Calculated properties

r²SCAN predicts that MoPdSe4 [P21/c] has a density of states within about 0.4 eV of the Fermi energy of 0.569 states/eV per atom, a G_Hill of 53.91 GPa, a Young's modulus (Voigt–Reuss–Hill average) of 138.4 GPa, a highest Γ-point phonon frequency of the simulation cell of 240.0 1/cm, a Poisson's ratio (Hill) of 0.284 and an aggregate compressional wave velocity V_P of 4.944 km s⁻¹.